Q: What does r²SCAN give for HoN (Fm-3m)?
A: The stiffness coefficient c11 is 370 GPa, the stiffness coefficient c12 is 84.0 GPa and the stiffness coefficient c44 is 136 GPa.